* MgK2GeSe3S (space group Cm): r2SCAN formation enthalpy -1.16 eV/atom
* Ti3Mo3RhCu (space group R3): r²SCAN+SOC formation enthalpy -0.20 eV/atom
* Sn2LaSb (space group P4/mmm): PBEsol formation enthalpy -0.66 eV/atom
* HgB2C8As8 (space group P-3m1): optB86b-vdW formation enthalpy 1.35 eV/atom
* HfTiNi3W (space group R3m): HSE06 formation enthalpy -0.09 eV/atom
* Ag6SbAsO8 (space group P23): HSE06 formation enthalpy -0.60 eV/atom
* Mg3Ni2Rh (space group P4/mmm): RPA@r²SCAN formation enthalpy -0.25 eV/atom
* TiZrSi (space group P-62m): PET-MAD-S 1.6 (machine-learned potential) formation enthalpy -0.84 eV/atom
* SiGeS2Se2 (space group Imma): rev-vdW-DF2 (remark: doubtful: it includes the strain energy of another functional's geometry) formation enthalpy -0.42 eV/atom
* Ni3Ru3WMo2Nb3 (space group P-1): vdW-DF2 (remark: doubtful: it includes the strain energy of another functional's geometry) formation enthalpy -0.03 eV/atom
* Ga5InPd2Ir4 (space group I4/mmm): PET-OMAD-S (machine-learned potential) formation enthalpy -0.40 eV/atom
* NiMo (space group P4/nmm): MS-B86bl formation enthalpy 0.09 eV/atom